Crystal & Space group & Method & Remark & e31 coefficient [C/m²] & e32 coefficient [C/m²] & e33 coefficient [C/m²] & e34 coefficient [C/m²] & e35 coefficient [C/m²] & e36 coefficient [C/m²] \\
\hline
BiTiNbO$_6$ & P1 & r2SCAN meta-GGA & signs depend on the cell's orientation & -0.34 & -0.47 & -0.26 & 0.57 & 0.15 & -0.09 \\